{"compound": "NH2/NH-terminated amorphous Si3N4 (4.3 NH2/nm², 4.3 NH/nm²)", "system": "reaction [CHO2]* + Mo(CO)6 → [CHO2]Mo(CO)5* + CO at a full inhibitor layer of HCOOH (bound by HCOOH + NH2* → CHO2* + NH3; 4.3 per nm²), lateral cell area 1.16 nm², under 10 Pa of gas", "method": "transition-state theory on HSE06-D3(BJ)//r²SCAN+rVV10", "remark": "not checked against measurements; its edge-sharing tetrahedra may be unusually reactive; one patch of a glass that a learned potential made; the separated products may be too high; the slab has a lower form; with estimated vibrations", "log10(k_des/s⁻¹) of the gaseous product at 250 °C": 12.9}
{"compound": "clean ruthenium (0001) surface", "system": "reaction [CH3O3S]* + Ru(tmm)(CO)3 → [CH3O3S]Ru(tmm)(CO)2* + CO (Ru(tmm)(CO)3 = tricarbonyl(trimethylenemethane)ruthenium) at a full inhibitor layer of methanesulfonic acid (bound by MeSO3H → CH3SO3* + ½ H2; 5.7 per nm²), lateral cell area 1.57 nm², under 10 Pa of gas", "method": "transition-state theory on optB88-vdW//r²SCAN+rVV10", "remark": "not checked against measurements; a product has no bond to the surface, and might desorb; with estimated vibrations", "log10(k_des/s⁻¹) of the gaseous product at 250 °C": 12.9}
{"compound": "model SiOCH: methylated a-SiO2, 2.8 Si-CH3 nm⁻², 1.4 OH nm⁻²", "system": "reaction O-H* + AlEt3 → O-AlEt2* + C2H6 (AlEt3 = triethylaluminium) at a full inhibitor layer of (dimethylamino)trimethylsilane (bound by SiMe3(NMe2) + H* → SiC3H9* + C2H7N; 0.7 per nm²), lateral cell area 1.45 nm², under 10 Pa of gas", "method": "transition-state theory on r²SCAN+rVV10", "remark": "not checked against measurements; one patch of a glass that a learned potential made; the slab may have a lower form; with estimated vibrations", "log10(k_des/s⁻¹) of the gaseous product at 250 °C": 12.9, "base-10 logarithm of the reactive sticking coefficient, 250 °C": -10.9}
{"compound": "Ge(100)-(2×1):H with one H per dimer atom", "system": "reaction Ge-H* + GeH4 → Ge-GeH3* + H2, lateral cell area 1.28 nm², under 10 Pa of gas", "method": "transition-state theory on rev-vdW-DF2//r²SCAN+rVV10", "remark": "not checked against measurements; other bonds change too", "log10(k_des/s⁻¹) of the gaseous product at 250 °C": 12.3}
{"compound": "2×1 reconstruction of the Si0.5Ge0.5 (100) surface terminated with one hydrogen per dimerized atom", "system": "reaction Ge-H* + Ge2H6 → Ge-GeH2(GeH3)* + H2, lateral cell area 1.22 nm², under 10 Pa of gas", "method": "transition-state theory on HSE06-D3(BJ)//r²SCAN+rVV10", "remark": "not checked against measurements; one random arrangement of the alloy", "log10(k_des/s⁻¹) of the gaseous product at 250 °C": 12.3}
{"compound": "a-TiO2 with an OH site density of 4.1 sites/nm²", "system": "reaction C5H13O3Si* + H2 → C5H14O3Si + H* at a full inhibitor layer of trimethoxy(propyl)silane (bound by Si(nPr)(OMe)3 + H* → SiC5H13O2* + CH4O; 2.0 per nm²), lateral cell area 1.46 nm², under 10 Pa of gas", "method": "transition-state theory on r²SCAN+rVV10", "remark": "this method missed its lab check on layers' densities and losses; one patch of a glass that a learned potential made; with estimated vibrations", "log10(k_des/s⁻¹) of the gaseous product at 250 °C": 11.9, "base-10 logarithm of the reactive sticking coefficient, 250 °C": -21.8}
{"compound": "Si(100)-(2×1):H with one H per dimer atom", "system": "reaction Si-H* + AcOH → Si-OAc* + H2 (AcOH = acetic acid), lateral cell area 1.18 nm², under 10 Pa of gas", "method": "transition-state theory on rev-vdW-DF2//r²SCAN+rVV10", "remark": "not checked against measurements", "log10(k_des/s⁻¹) of the gaseous product at 250 °C": 12.7}
{"compound": "clean tungsten (110) surface", "system": "reaction [C6H4N3]H* + Hf(NMe2)4 → [C6H4N3]Hf(NMe2)3* + HNMe2 (Hf(NMe2)4 = tetrakis(dimethylamido)hafnium) at a full inhibitor layer of benzotriazole (bound by benzotriazole → C6H5N3*; 2.0 per nm²), lateral cell area 1.48 nm², under 10 Pa of gas", "method": "transition-state theory on r²SCAN+rVV10", "remark": "not checked against measurements; with estimated vibrations", "log10(k_des/s⁻¹) of the gaseous product at 250 °C": 11.1, "base-10 logarithm of the reactive sticking coefficient, 250 °C": -1.9}
{"compound": "a-Al2O3 with an OH site density of 7.2 sites/nm²", "system": "reaction C3H9OSi* + H2 → C3H10OSi + H* at a full inhibitor layer of (diethylamino)trimethylsilane (bound by SiMe3(NEt2) + H* → SiC3H9* + C4H11N; 2.7 per nm²), lateral cell area 1.11 nm², under 10 Pa of gas", "method": "transition-state theory on r²SCAN+rVV10", "remark": "this method missed its lab check on layers' densities and losses; one patch of a glass that a learned potential made; the slab has a lower form", "log10(k_des/s⁻¹) of the gaseous product at 250 °C": 7.3, "base-10 logarithm of the reactive sticking coefficient, 250 °C": -19.4}
{"compound": "amorphous WO3 with an OH density of 4.1 nm⁻², as a model of native W oxide", "system": "reaction O-H* + MoOCl4 → O-MoOCl3* + HCl, lateral cell area 1.46 nm², under 10 Pa of gas", "method": "transition-state theory on optB88-vdW//r²SCAN+rVV10", "remark": "not checked against measurements; one patch of a glass that a learned potential made", "log10(k_des/s⁻¹) of the gaseous product at 250 °C": 13.0}
{"compound": "a-HfO2 with an OH site density of 6.7 sites/nm²", "system": "reaction O-H* + Hf(NEtMe)4 → O-Hf(NEtMe)3* + HNEtMe (Hf(NEtMe)4 = tetrakis(ethylmethylamido)hafnium) at a full inhibitor layer of butanethiol (bound by BuSH + OH* → C4H9S* + H2O; 3.3 per nm²), less one molecule per cell,, lateral cell area 1.19 nm², under 10 Pa of gas", "method": "transition-state theory on r²SCAN+rVV10", "remark": "not checked against measurements; one patch of a glass that a learned potential made; with estimated vibrations", "log10(k_des/s⁻¹) of the gaseous product at 250 °C": 12.7, "base-10 logarithm of the reactive sticking coefficient, 250 °C": -0.5}
{"compound": "clean molybdenum (110) surface", "system": "reaction C5H14NSi* + H2 → SiMe3(NMe2) + H* at a full inhibitor layer of (dimethylamino)trimethylsilane (bound by SiMe3(NMe2) → SiC5H14N* + ½ H2; 2.0 per nm²), lateral cell area 1.54 nm², under 10 Pa of gas", "method": "transition-state theory on r²SCAN+rVV10", "remark": "this method missed its lab check on layers' densities and losses", "log10(k_des/s⁻¹) of the gaseous product at 250 °C": 9.0, "base-10 logarithm of the reactive sticking coefficient, 250 °C": -2.6}
{"compound": "clean copper (111) surface", "system": "reaction C4H10N* → C4H9N + H* at a full inhibitor layer of butylamine (bound by BuNH2 → C4H10N* + ½ H2; 6.1 per nm²), 1.48 nm² supercell", "method": "transition-state theory on r²SCAN+rVV10", "remark": "this method missed its lab check on layers' densities and losses", "log10(k_des/s⁻¹) of the gaseous product at 250 °C": 10.2}
{"compound": "a-InGaZnO4 with an OH site density of 6.9 sites/nm²", "system": "reaction [C4H9S]* + Hf(NMe2)4 → NMe2* + [C4H9S]Hf(NMe2)3 (Hf(NMe2)4 = tetrakis(dimethylamido)hafnium) at a full inhibitor layer of butanethiol (bound by BuSH + OH* → C4H9S* + H2O; 5.2 per nm²), lateral cell area 1.16 nm², under 10 Pa of gas", "method": "transition-state theory on optB88-vdW//r²SCAN+rVV10", "remark": "not checked against measurements; one patch of a glass that a learned potential made; the separated products may be too high; the slab has a lower form; with estimated vibrations", "log10(k_des/s⁻¹) of the gaseous product at 250 °C": 11.8}
{"compound": "amorphous Si2N2O substrate exposing 1.7 NH2, 3.4 OH and 3.4 NH sites per square nanometer", "system": "reaction N-H* + Ge2H6 → N-GeH3* + GeH4, lateral cell area 1.18 nm², under 10 Pa of gas", "method": "transition-state theory on ωB97M-V//r²SCAN+rVV10", "remark": "not checked against measurements; its edge-sharing tetrahedra may be unusually reactive; one patch of a glass that a learned potential made; the slab has a lower form; with estimated vibrations", "log10(k_des/s⁻¹) of the gaseous product at 250 °C": 12.6}
{"compound": "a-Ta2O5 with an OH site density of 4.7 sites/nm²", "system": "reaction C5H13O2Si* + H2 → C5H14O2Si + H* at a full inhibitor layer of trimethoxy(propyl)silane (bound by Si(nPr)(OMe)3 + H* → SiC5H13O2* + CH4O; 1.6 per nm²), lateral cell area 1.27 nm², under 10 Pa of gas", "method": "transition-state theory on r²SCAN+rVV10", "remark": "this method missed its lab check on layers' densities and losses; one patch of a glass that a learned potential made; the slab has a lower form", "log10(k_des/s⁻¹) of the gaseous product at 250 °C": 8.9, "base-10 logarithm of the reactive sticking coefficient, 250 °C": -24.9}